## MgAg2GeTe4 (space group I-42m), (100) surface, 12.7 Å film
DFT-HSE06 results
theoretical minimum direct band gap: 0.961 eV

## Ag1 Nb1 Se3 (space group Cmcm, #63)
PET-OMAD-S (machine-learned potential) results
atomic volume: 21 A^3/atom